Calculated properties

| Compound | Case | Method | Remark | Bond length Mo-O [Å] | Shortest bond length Mo-Mo [Å] | Longest bond length Mo-Mo [Å] | Bond length Mo-O (to the adsorbate) [Å] |
|---|---|---|---|---|---|---|---|
| Mo(110)-(2×1)-O (θ = 1/2, 3-fold hollow sites) | surface Mo atom (bonded to O and 10 Mo, and to O of the adsorbate; 1.1 Å below the adsorbate-free surface's top heavy atom) beside intact adsorbed MeSO3H, adsorbed at an areal density of 0.89/nm² | r2SCAN+rVV10 | at best metastable, as a reacted form is lower | 2.11 | 2.60 | 3.24 | 2.23 |